With PBEsol, we obtain for Ta5Nb2Co6(10-11) surface [R-3m, no. 166] (8.4 Å thick) a density of states within about 0.2 eV of the Fermi level of 1.298 states/eV per atom.